As measured, GaN (2H, P63mc) at ambient pressure has a band gap of 3.39 eV (300 K).
Q: What does DFT-LDA give for GaN (space group No. 42) (at 1.5 GPa)?
A: The calculated smallest direct gap is 1.565 eV.